First-principles data

- Sr3(BH4)3(BO3) in Cmc21: r²SCAN mean Bader basin volume (Sr) 17.8 Å³, mean Bader basin volume (H) 10.3 Å³, mean Bader basin volume (B) 3.3 Å³, mean Bader basin volume (O) 16.7 Å³
- C16H13NO2 in P-1: r2SCAN+rVV10 mean Bader basin volume (C) 9.7 Å³, mean Bader basin volume (H) 6.4 Å³, mean Bader basin volume (O) 14.8 Å³, mean Bader basin volume (N) 16.4 Å³
- Au6Sn2Sb in C2/m: r²SCAN mean Bader basin volume (Au) 21.3 Å³, mean Bader basin volume (Sn) 18.8 Å³, mean Bader basin volume (Sb) 19.8 Å³
- PrMgPt in P-62m: r²SCAN mean Bader basin volume (Pr) 21.9 Å³, mean Bader basin volume (Mg) 7.9 Å³, mean Bader basin volume (Pt) 39.1 Å³
- PtCoBa2N in P4/mmm: r²SCAN mean Bader basin volume (Ba) 24.7 Å³, mean Bader basin volume (Co) 18.0 Å³, mean Bader basin volume (Pt) 33.4 Å³, mean Bader basin volume (N) 14.2 Å³
- ZrZn2F8 in C2/m: r²SCAN mean Bader basin volume (Zn) 8.8 Å³, mean Bader basin volume (Zr) 9.9 Å³, mean Bader basin volume (F) 14.0 Å³
- CuTi27P16 in Cm: r²SCAN mean Bader basin volume (Ti) 11.1 Å³, mean Bader basin volume (Cu) 13.4 Å³, mean Bader basin volume (P) 20.9 Å³
- ScSrCsBr6 in P-31c: r2SCAN+rVV10 mean Bader basin volume (Cs) 40.3 Å³, mean Bader basin volume (Sr) 19.7 Å³, mean Bader basin volume (Sc) 10.4 Å³, mean Bader basin volume (Br) 43.3 Å³
- HfCo2Si in Cmcm: r²SCAN mean Bader basin volume (Co) 13.8 Å³, mean Bader basin volume (Hf) 12.9 Å³, mean Bader basin volume (Si) 13.3 Å³
- ordered Ba0.5Ca0.5Si in Pmc2_1: r²SCAN mean Bader basin volume (Ba) 29.4 Å³, mean Bader basin volume (Ca) 16.8 Å³, mean Bader basin volume (Si) 33.0 Å³
- C3H3N3O2 in P21/c: r2SCAN+rVV10 mean Bader basin volume (C) 8.4 Å³, mean Bader basin volume (H) 3.9 Å³, mean Bader basin volume (O) 15.9 Å³, mean Bader basin volume (N) 11.6 Å³
- Al8Au5Y2Si2 in Cmmm: r²SCAN mean Bader basin volume (Y) 16.2 Å³, mean Bader basin volume (Au) 36.3 Å³, mean Bader basin volume (Al) 7.7 Å³, mean Bader basin volume (Si) 21.1 Å³
- PdZnSr2O5 in Cmc2_1: r²SCAN mean Bader basin volume (Sr) 15.8 Å³, mean Bader basin volume (Zn) 10.5 Å³, mean Bader basin volume (Pd) 11.9 Å³, mean Bader basin volume (O) 13.1 Å³
- Ga2RhSc2 in P4/mbm: r²SCAN mean Bader basin volume (Sc) 11.4 Å³, mean Bader basin volume (Rh) 24.7 Å³, mean Bader basin volume (Ga) 20.2 Å³
- ZrBaSi2O7 in C2: r²SCAN mean Bader basin volume (Ba) 22.8 Å³, mean Bader basin volume (Zr) 10.6 Å³, mean Bader basin volume (Si) 2.9 Å³, mean Bader basin volume (O) 15.6 Å³
- C13H9Cl2N5O2S in P-1: r2SCAN+rVV10 mean Bader basin volume (C) 10.4 Å³, mean Bader basin volume (H) 5.6 Å³, mean Bader basin volume (O) 17.4 Å³, mean Bader basin volume (N) 13.3 Å³, mean Bader basin volume (S) 5.6 Å³, mean Bader basin volume (Cl) 28.3 Å³
- MoV12Ge3 in Pmmm: r²SCAN mean Bader basin volume (V) 11.7 Å³, mean Bader basin volume (Mo) 19.7 Å³, mean Bader basin volume (Ge) 18.4 Å³
- Al5ZnHf2 in Pbam: r²SCAN mean Bader basin volume (Hf) 16.6 Å³, mean Bader basin volume (Zn) 17.5 Å³, mean Bader basin volume (Al) 16.3 Å³
- Al2Pd4Sc3 in P-3m1: r²SCAN mean Bader basin volume (Sc) 10.9 Å³, mean Bader basin volume (Pd) 23.1 Å³, mean Bader basin volume (Al) 12.4 Å³
- AlMg14La in Amm2: r²SCAN mean Bader basin volume (La) 35.3 Å³, mean Bader basin volume (Mg) 21.0 Å³, mean Bader basin volume (Al) 48.1 Å³
- SrFeAs2O8 in C2/m: r2SCAN+U mean Bader basin volume (Sr) 17.7 Å³, mean Bader basin volume (Fe) 6.8 Å³, mean Bader basin volume (As) 7.8 Å³, mean Bader basin volume (O) 14.9 Å³
- Sn2Au4MgCa in R-3m: r²SCAN mean Bader basin volume (Ca) 13.7 Å³, mean Bader basin volume (Mg) 5.7 Å³, mean Bader basin volume (Au) 26.4 Å³, mean Bader basin volume (Sn) 21.7 Å³
- Bi2RuLa4 in I4/mmm: r2SCAN+rVV10 mean Bader basin volume (La) 26.3 Å³, mean Bader basin volume (Ru) 25.3 Å³, mean Bader basin volume (Bi) 52.4 Å³
- Mo6PbSe8 in R-3: r²SCAN mean Bader basin volume (Pb) 25.1 Å³, mean Bader basin volume (Mo) 14.2 Å³, mean Bader basin volume (Se) 26.7 Å³